Simulation summary

## glassy Ga$_2$O$_3$, Ga atom (bonded to 5 O; 3.79 Å from the defect) at interstitial H (charge -1; as H on metal; nearest metals Ga at 1.5 Å, Ga at 2.3 Å, Ga at 3.0 Å, Ga at 3.4 Å and Ga at 3.5 Å)
LAK on r²SCAN geometries results
remark: such values missed their lab check; a learned potential made the glass; usually not the lowest form at this charge; includes a lasting rearrangement of the glass; the sign means little, as η is near 1
⁷¹Ga quadrupole coupling constant (C_Q): 15.5 MHz